MoO2Br2···Si(OH)(OSiH3)3 precursor complex en route to MoO(OSi(OSiH3)3)(OH)Br2 in the gas phase, singlet; second reactant: a molecular model of a lone silanol; surface modeled: silica
functional: r2SCAN-D4//ωB97X-D3(BJ)
remark: not checked against measurements
enthalpy relative to the separated reactants at 298 K: -32.0 kJ/mol

α-quartz SiO2, V_{O}-Ge_{Si} pair, charge -1, spin 1/2, about C1 symmetry, nucleus: Si with 4 O at 1.57 to 1.63 Å, 3.27 Å from the atom with the most spin
functional: PBEsol on HSE06 geometries
remark: a lower, rearranged state exists
∫(ρ↑ − ρ↓) dV over the atom's Voronoi cell: 0.012 electrons

amorphous InGaZnO4 (cooled at 270 K/ps), O atom (bonded to 1 In, 1 Ga and 1 Zn; 3.22 Å from the defect) at an O vacancy holding one H (charge +1; as H on metal; the missing O was bonded to 2 In and 1 Zn; nearest metals Zn at 1.9 Å, In at 2.1 Å, In at 2.3 Å, Ga at 3.2 Å and Ga at 3.3 Å)
functional: r2SCAN meta-GGA
remark: such values missed their lab check; a learned potential made the glass
¹⁷O quadrupolar coupling constant C_Q: 5.39 MHz
ηQ: 0.35

RuAl in Pm-3m, cubic, point defect Pt_{Ru}
functional: LAK + defect scattering theory
remark: not checked against measurements
dilute-limit defect resistivity per at.%: 1.37 μΩ cm per at.%

Ta3N5 with an amorphous structure, reaction Ta-N + H2O → Ta-OH + H-N of one molecule with one Ta-N bond, at one 2.09 Å bond picked as typical, with the attacked Ta bonded to 5 N, and the leaving N to 4 Ta at angles of 97°, 99° and 148° to the bond, before the molecule comes
functional: r2SCAN+rVV10
remark: a learned potential made the glass
partial charge of the attacked tantalum from Bader analysis: 2.53 e
leaving N Bader charge: -1.60 e

β-Ga2O3 in C2/m, monoclinic, point defect Cr_{Ga}, charge 0, spin 3/2, on the Ga site with 6 O at a mean 2.00 Å, about Cs symmetry, nucleus: Ga with 6 O at 1.94 to 2.08 Å, 3.08 Å from the atom with the most spin, mean of 2 alike
functional: PBEsol on HSE06 geometries
⁶⁹Ga quadrupolar coupling constant CQ: 10.3 MHz
∫(ρ↑ − ρ↓) dV over the atom's Voronoi cell: 0.005 electrons

monoclinic ZrO2 in P21/c, interstitial H next to interstitial O, charge +1, on the O site with 3 Zr at 2.05 to 2.16 Å, atom: Zr with 8 O at 2.08 to 2.29 Å, 2.2 Å from the defect
functional: HSE06 ΔSCF on r2SCAN geometries
remark: such values missed their lab check, which had only other elements
EB(Zr 3d) − EB(Zr 3d, perfect crystal): 0.41 eV

(110)-oriented silicon in which every top surface atom carries one H atom, etch step (*Si)(*SiH)2SiCl + HCl(g) → (*Si)(*SiH)SiCl2 + *SiH2 (HCl breaking the Si-Si chain bond), 1.25 nm² surface cell
functional: HSE06-D3(BJ)//r2SCAN+rVV10
remark: its k-points omit Γ, so the gap may be too wide
calculated thin-slab energy gap before the reaction step, taking surface states into account: 2.51 eV
position of the slab's highest filled level prior to reaction, with the vacuum level set to zero: -5.71 eV
LUMO level of the slab before the etch step (E_vac = 0): -3.20 eV
calculated transition-state bandgap of the thin slab with surface states: 2.40 eV
calculated thin-slab band gap including surface states with the products adsorbed: 2.47 eV

neutral complex [Fe(C6H5O7)(H2O)3] in water, octahedral, sextet, ligand bound by 1 alcohol O and 2 carboxyl O, protonated at carboxyl O; ligand, in any protonation state: citrate
functional: B3LYP-D4/C-PCM with 12 explicit outer waters
mean bond length from Fe to the ligand's alcohol O: 1.954 Å
mean length of the Fe–O bonds to the ligand's carboxyl donors: 2.010 angstrom
average Fe–OH₂ bond length: 2.074 angstrom
number of solute–outer water hydrogen bonds with the solute as donor: 6
number of HOH···solute hydrogen bonds from the outer waters: 6

second transition state in the aqueous cleavage of the Si-O bond of Si(CH3)-O at a corner of the cage Si4O6, whose other corners bear H (a cluster model of a low-k organosilicate) by F⁻, 3 further explicit waters, etchant at 1 mol/L, associative path; at this point: Si-O breaks
functional: B3LYP-D4/C-PCM
silicon–oxygen separation along the bond to the leaving group: 2.215 angstrom
modulus of the imaginary frequency ωi: 152 1/cm

gaseous InEt2, name: diethylindium
functional: ωB97M-V//ωB97X-D3(BJ)
cation relaxation energy (E_relaxed − E_neutral geometry): -1.01 eV
ΔE for anion relaxation from the neutral equilibrium structure: -0.36 eV

transition state for gas-phase ligand exchange between SnCl4 and SiH2Cl2 to give SnHCl3 and SiHCl3, singlet PES
functional: ωB97X-D3(BJ)
breaking Sn–Cl bond length: 2.49 angstrom
bond order (Mayer) of the Sn–Cl bond undergoing cleavage: 0.57
breaking Si–H bond length: 1.64 angstrom
bond order (Mayer) of the Si–H bond undergoing cleavage: 0.50
Sn···H separation in the nascent bond: 1.87 angstrom
forming-bond Sn-H Mayer BO: 0.44

Ru(acac)3* + O* → Ru(CH3C(O)CHC(CH2)O)(acac)2* + OH* on Ru(0001), acac: acetylacetonate
functional: harmonic transition-state theory on r2SCAN+rVV10//rev-vdW-DF2
remark: the same calculation in rev-vdW-DF2 missed its lab check on barriers; an adsorbed state has a lower form, perhaps behind a barrier; the barrier may be too low, as DFT didn't follow the whole path
base-10 logarithm of the per-site forward rate constant in s⁻¹ at 200 °C and unit coverages: 1.0
base-10 logarithm of the per-site forward rate constant in s⁻¹ at 300 °C and unit coverages: 3.0
base-10 logarithm of the per-site forward rate constant in s⁻¹ at 400 °C and unit coverages: 4.5

gaseous SiF, name: fluorosilylidyne radical
functional: ωB97M-V//ωB97X-D3(BJ)
Si-centred 3p character of the orbital holding the additional electron in the structurally relaxed anion: 93 %
F-centred 2p character of the orbital holding the additional electron in the structurally relaxed anion: 5 %
√⟨r²⟩ of the excess-electron orbital at the anion's equilibrium structure: 2.1 angstrom

bare W(110), surface W atom (bonded to 10 W, and to Hf and I of the adsorbate; level with the adsorbate-free surface's top heavy atom; one of 4 alike) beside intact adsorbed HfI4, coverage 0.88 per nm²
functional: r2SCAN on r2SCAN+rVV10 geometries
remark: partly dissociated, with a bond stretched by over 18%
ground-state Bader charge of W: -0.10 e
net Bader charge of the core-ionized tungsten atom, core-hole charge included: -0.70 e
range (max − min) of W 4f7/2 shifts over like atoms in the initial-state approximation: 0.25 eV

RP-phase Sr2TiO4, (001) film clamped to the lattice of SrVO3, space group I4/mmm, the ideal Ruddlesden-Popper cell's axes a ≤ b
functional: DFT-LDA
remark: the same calculation in PBEsol on the r2SCAN+rVV10 structure missed its lab check
aa component of the electronic dielectric tensor: 5.20
ε∞ (E ∥ b): 5.20
high-frequency dielectric constant along c: 4.82